Simulation summary

Compound, Space group, Case, Method, Density of states within about 0.4 eV of the Fermi level [states/eV per atom]
TiWTaC3, Pm, "neutral Ta vacancy (site 1 of 2), 24-atom cell", PBEsol, 0.329